Within HSE06 (partly with r²SCAN force constants) + T-matrix and Boltzmann transport, the Ce_Zn defect in B4 ZnO (defect charge +2, conc. 1E20 cm-3, w/o free-carrier scattering, directional avg.) (remark: the same calculation in r2SCAN missed its lab check on dopants that give free carriers; the defect's scattering is probably a little low) is found to have a lattice thermal conductivity suppression (1 − κL/κL,0) at 300 K of 55 % and an additional thermal resistivity at 300 K of 23 m K/kW.

Within PBEsol (partly with r²SCAN force constants) + T-matrix and Boltzmann transport, the Mo_Al defect in cubic AlSb (F-43m) (defect charge +1, spin moment 2 μB, concentration 1·10²⁰ cm⁻³, neglecting scattering by free electrons and holes) (remark: the same calculation in r2SCAN missed its lab check on dopants that give free carriers; the defect's scattering is probably a little low; leaves out scattering by the defect's spin or reorientation) is found to have a lattice thermal conductivity suppression (1 − κL/κL,0) at 300 K of 47 % and an additional thermal resistivity at 300 K of 22 m K/kW.

The Na_C defect in 4H-SiC (4H polytype, C(h) site, +2 charge state, 1 unpaired electron, off-site Na akin to an interstitial adjacent to a vacancy, 1×10^20 cm⁻³ defects, no phonon–carrier scattering, directional average) was studied in r²SCAN + T-matrix and Boltzmann transport (remark: this method missed its lab check on dopants that give free carriers; the defect's scattering is probably a little low; leaves out scattering by the defect's spin or reorientation; may not be converged in the phonon mesh), where its lattice thermal conductivity suppression (1 − κL/κL,0) at 300 K equals 66 % and its additional thermal resistivity at 300 K equals 4.5 m K/kW.

The Hf_Si defect in beta-Si3N4 (defect charge -2, conc. 1E20 cm-3, w/o free-carrier scattering, directional avg.) was studied in PBEsol (partly with r²SCAN force constants) + T-matrix and Boltzmann transport (remark: the same calculation in r2SCAN missed its lab check on dopants that give free carriers; the defect's scattering is probably a little low; this method makes the pure crystal's conductivity far too high; a defect's relative effect may be much too large), where its lattice thermal conductivity suppression (1 − κL/κL,0) at 300 K equals 75 %.

Br on O's site in beta-Ga2O3 (C2/m) (threefold (two octahedral Ga neighbors) O site, charge +1, no free-carrier scattering, 1e20 defects/cm³, averaged over directions) was studied in r²SCAN + T-matrix and Boltzmann transport (remark: this method missed its lab check on dopants that give free carriers; the defect's scattering is probably a little low; probably a little high, from the phonon mesh), where its lattice thermal conductivity suppression (1 − κL/κL,0) at 300 K equals 19 % and its additional thermal resistivity at 300 K equals 12 m K/kW.